4H-SiC(0001), with one OH on each top Si atom, recoil ejection of H from the surface, single trajectory, topmost H bonded to 1 surface O atom and given 6.218 eV of kinetic energy along the outward normal, 0.98 nm² supercell, T = 0 K
functional: r2SCAN molecular dynamics
instantaneous E_k of H in the surface-normal direction at 1.63 fs: 4.57 eV
instantaneous E_k of H in the surface-normal direction at 3.71 fs: 1.79 eV
instantaneous E_k of H in the surface-normal direction at 8.23 fs: 0.24 eV
instantaneous E_k of H in the surface-normal direction at 16.05 fs: 0.22 eV
instantaneous E_k of H in the surface-normal direction at 23.72 fs: 0.21 eV
instantaneous E_k of H in the surface-normal direction at 32.22 fs: 0.19 eV